DFT results

Ca3Mn2N4 in C2/m, spins alternating (010) planes
functional: WC
total magnetic moment per atom: 0.00 μB/atom

tetragonal Rb2BaIrO4 in P-4m2, No. 115
functional: PBEsol
total magnetic moment per atom: 0.00 μB/atom

Rb2CuCrCl6 in P-3m1, spins parallel
functional: HSE06
total magnetic moment per atom: 0.30 μB/atom

orthorhombic LiUFe4Sb4 in Cmmm, No. 65
functional: r2SCAN
total magnetic moment per atom: 1.30 μB/atom

monoclinic MnTaSe3 in P2_1/m, No. 11, at p = 4 GPa
functional: HSEsol
total magnetic moment per atom: 0.00 μB/atom

Mn2AlB2 MAB phase, parallel (FM) spin order
functional: HSE06
total magnetic moment per atom: 0.20 μB/atom

rhombohedral SbCr2AlO6 in R3, No. 146
functional: PBEsol
total magnetic moment per atom: 0.60 μB/atom

ZrMn2Zn3 in P4/mmm
functional: optB86b-vdW
remark: not the ground state
total magnetic moment per atom: 1.00 μB/atom

Nb7Co in Im-3m
functional: r2SCAN+rVV10
total magnetic moment per atom: 0.07 μB/atom

monoclinic C8H20AsLiO4 in C2/c, No. 15, at p = 9 GPa
functional: mTASK
total magnetic moment per atom: 0.06 μB/atom

orthorhombic MnFe3Al2 in Cmmm, No. 65, at p = 8 GPa
functional: TASK
total magnetic moment per atom: 1.49 μB/atom

cubic Pt2MnGa in Fm-3m, No. 225, lattice fixed to that of Ni2MnGa
functional: TPSS
total magnetic moment per atom: 0.94 μB/atom